DFT results

crystal & case & functional & remark & result \\
\hline
an O vacancy with added N near the interface of amorphous Al2O3 on bixbyite In2O3(001) & 0.1 Å into the amorphous Al2O3 from interface 1 & HSE06 hybrid DFT & one site in one model & total spin magnetization in charge state 0 1 Bohr magnetons; d$_{min}$ of the N atom (bond to Al, q = 0) 1.846 Å; intrinsic atomic orbital charge, N atom, q = 0 -0.80 e; largest atomic Hirshfeld spin population, on N, charge state 0 0.61 Bohr magnetons \\
substitutional Cl on the N site (Cl_N) in freestanding monolayer h-BN & - & HSE06 hybrid DFT & such sites, shapes and spins missed their lab check & total spin magnetization for charge state 0 0.0 Bohr magnetons; nearest-neighbor Cl–B distance in charge state 0 1.81 Å; Bader (QTAIM) charge of the Cl atom, q = 0 -0.75 e; total spin magnetization for charge state -1 1 Bohr magnetons; nearest-neighbor Cl–B distance in charge state -1 1.85 Å; Bader (QTAIM) charge of the Cl atom, q = -1 -0.78 e \\
interstitial H near the interface of Si3N4 on Si(001) & 1.3 Å into the amorphous Si3N4 from interface 2, bonded to 1 N at charge +1, bonded to 1 Si at charge -1 & HSE06 hybrid DFT & one site in one model; the defect moves or rebonds away from this site & total spin magnetization in charge state 0 1 Bohr magnetons; nearest-neighbour distance of the H atom (H–H), q = 0 0.757 Å; intrinsic atomic orbital charge, H atom, q = 0 0.04 e; largest atomic Hirshfeld spin population, on Si, charge state 0 0.46 Bohr magnetons \\
an O vacancy near the interface of amorphous Al2O3 on amorphous InGa3Zn2O8 & 1.6 Å into the amorphous InGa3Zn2O8 from interface 2, at a site bonded to 1 Ga + 2 Zn & HSE06 hybrid DFT & one site in one model & total spin magnetization in charge state 0 0.00 Bohr magnetons; shortest Zn–Zn internuclear distance across the vacancy with defect charge q = 0 2.48 Å \\
interstitial hydrogen near the SiO$_2$-on-Si$_{0.75}$Ge$_{0.25}$(110) interface, Si$_{0.75}$Ge$_{0.25}$ strained to Si & 0.1 Å into Si$_{0.75}$Ge$_{0.25}$ from interface 2, Si coordination 2 (charge +1) and 1 (charge -1) & HSE06 hybrid DFT & one site in one model & total spin magnetization in charge state 0 1 Bohr magnetons; d$_{min}$ of the H atom (bond to Si, q = 0) 1.499 Å; intrinsic atomic orbital charge, H atom, q = 0 -0.14 e; largest atomic Hirshfeld spin population, on Si, charge state 0 0.34 Bohr magnetons \\
Si-site C complexed with H in the vicinity of the interface between SiO$_2$ and basal-plane 4H-SiC & d = 5.8 Å into 4H-SiC, interface 1: SiO$_2$/Si-face 4H-SiC(0001) & HSE06 hybrid DFT & one site in one model; the passivant doesn't stay bonded at the defect & total spin magnetization in charge state 0 1 Bohr magnetons; largest atomic Hirshfeld spin population, on C, charge state 0 0.43 Bohr magnetons \\
an O vacancy with 2 N in place of 2 O beside it near the interface of amorphous Al2O3 on amorphous InGaZnO4 & 6.4 Å into the amorphous InGaZnO4 from interface 1 & HSE06 hybrid DFT & one site in one model & total spin magnetization in charge state +4 2 Bohr magnetons; largest atomic Hirshfeld spin population, on N, charge state +4 0.97 Bohr magnetons \\
O-vacancy defect near the interface of an amorphous HfO$_2$ film on amorphous In$_2$O$_3$ & site in the amorphous In$_2$O$_3$ film, 0.5 Å off interface 2, bonds to 1 hafnium and 2 indium & HSE06 hybrid DFT & one site in one model & total spin magnetization in charge state +2 0.00 Bohr magnetons; smallest Hf-In spacing across the vacancy for defect charge +2 4.43 Å \\
substrate-free 1L 2H-WTe$_2$ with one Au adatom & - & HSE06 hybrid DFT & such sites, shapes and spins missed their lab check & total spin magnetization for charge state +1 0.0 Bohr magnetons; nearest-neighbor Au–Te distance in charge state +1 2.83 Å; height of the Au atom above the outermost atomic plane (q = +1) 1.93 Å; Bader (QTAIM) charge of the Au atom, q = +1 0.01 e; total spin magnetization for charge state 0 1 Bohr magnetons; nearest-neighbor Au–Te distance in charge state 0 2.97 Å \\
near-interfacial V_O defect with one S atom added, a-SiO$_2$ on a-InGaZnO$_4$, model #2 & at a depth of 1.7 Å in amorphous SiO$_2$ from interface 1 & HSE06 hybrid DFT & one site in one model & total spin magnetization in charge state +1 1 Bohr magnetons; d$_{min}$ of the S atom (bond to Si, q = +1) 2.189 Å; intrinsic atomic orbital charge, S atom, q = +1 -0.02 e; largest atomic Hirshfeld spin population, on S, charge state +1 0.73 Bohr magnetons \\
an adatom of H on free-standing monolayer MoS2 (2H) under 4% biaxial tension & - & HSE06 hybrid DFT & such sites, shapes and spins missed their lab check & total spin magnetization for charge state +1 0.0 Bohr magnetons; nearest-neighbor H–S distance in charge state +1 1.35 Å; height of the H atom above the outermost atomic plane (q = +1) 1.25 Å; Bader (QTAIM) charge of the H atom, q = +1 0.10 e \\
N vacancy close to the Si$_3$N$_4$/Al$_{0.25}$Ga$_{0.75}$N interface for the two polar orientations of Al$_{0.25}$Ga$_{0.75}$N & in Al$_{0.25}$Ga$_{0.75}$N, 5.8 Å from interface 2 (Al$_{0.25}$Ga$_{0.75}$N (000-1), N face, against Si$_3$N$_4$), 2 Al + 2 Ga neighbours & HSE06 hybrid DFT & one site in one model & total spin magnetization in charge state +1 0.00 Bohr magnetons; shortest Ga–Ga internuclear distance across the vacancy with defect charge q = +1 2.99 Å \\